Calculations on WC-type NbN (P-6m2, #187) (+1% biaxial strain in the (0001) plane) with rSCAN yield a density of states within about 0.2 eV of the Fermi energy of 0.089 states/eV per atom.

Calculations on Rb2GeSe3 (C2/m, #12) (-2.4% uniaxial strain along [001], other dimensions held) with PBE0@PBE yield a calculated direct gap Eg,dir of 3.240 eV.